First-principles data

orthorhombic YFeGe3 (space group Cmmm, orthorhombic) by r2SCAN → ΔEf -0.4 eV/atom
monoclinic Gd5C6Cl3 (space group C2/m, monoclinic) by r2SCAN → density of electronic states at εF 0.24 per eV per atom
Hf6IrAl2 (space group P-62m) by r2SCAN → per-atom electron population of the occupied Hf(5d) states 3.0, occupied Hf 5d band center relative to the Fermi level -1.76 eV, per-atom electron population of the occupied Ir(5d) states 7.9, occupied Ir 5d band center relative to the Fermi level -3.52 eV, per-atom electron population of the occupied Al(3p) states 2.4, occupied Al 3p band center relative to the Fermi level -2.28 eV
orthorhombic Mo2CrIr5 (space group Amm2, orthorhombic) by r2SCAN → total magnetic moment per atom 0.0 Bohr magnetons per atom
cubic Fe15Pd (space group Pm-3m, cubic) by r2SCAN → volume dependence of the magnetic moment, ∂ln m/∂ln V 0.39, K 192 GPa
tetragonal La2ScMgO (space group P4/mmm, tetragonal) by r2SCAN → bulk modulus K 57 GPa
rhombohedral Ba8PdPt3 (space group R-3m, rhombohedral) by r2SCAN+rVV10 → per-atom electron population of the occupied Ba(5p) states 6.0, occupied Ba 5p band center relative to the Fermi level -14.18 eV, per-atom electron population of the occupied Pd(4d) states 9.7, occupied Pd 4d band center relative to the Fermi level -2.92 eV, per-atom electron population of the occupied Pt(5d) states 9.5, occupied Pt 5d band center relative to the Fermi level -3.02 eV
Tl2MnPuCl8 (space group P2/m) by r2SCAN+U+rVV10 → average volume per atom 30 Å^3/atom
GdNiIn (space group P-62m) by r2SCAN → average volume per atom 20 Å^3/atom
tetragonal TiAu2Zn (space group P4/mmm, tetragonal) by r2SCAN → average volume per atom 16 Å^3/atom
tetragonal LaCu2P2 (space group I4/mmm, tetragonal) by r2SCAN → average volume per atom 17 Å^3/atom
tetragonal LaCoGeSi2 (space group I4mm, tetragonal) by r2SCAN → real part of the dielectric function at 633 nm 4.8, imaginary dielectric function ε2(633 nm) 25